According to DFT-PBEsol, the band of the umbrella of CH3 bonded to N (one mode per cell) at the reacting site after the step O-HfCl3* + MeNH2 → O-HfCl2(NHMe)* + HCl (earlier: HfCl4 binds at O-H and loses Cl as HCl) on SiO2(101) (α-cristobalite, 4.9 single silanols/nm²) (1.6 nm² cell) (remark: not checked against measurements; another conformer than in r2SCAN+rVV10; the product may have lower forms; rough, from few k-points) has a per-cell infrared absorption intensity summed over x and y in the surface plane of 2.5 km/mol.
At the DFT-PBEsol level, the band of the O-H stretch of hydrogen-bonded OH bonded to two Hf (the 3rd highest in wavenumber of 3 such; one mode per cell) at the reacting site before the step O-H* + (O)2HfCl2* → (O)3HfCl* + HCl (earlier: HfCl4 binds at O-H and loses Cl as HCl, then the grafted group loses Cl as HCl to another O-H; one surface proton had also moved) on hydroxylated (001) face of monoclinic-phase HfO2 with bridge-bonded OH at an areal density of 7.6 nm⁻² (1.1 nm² cell) (remark: not checked against measurements) shows an IR band intensity per simulation cell (electric field along the surface normal) of 2.2 km/mol.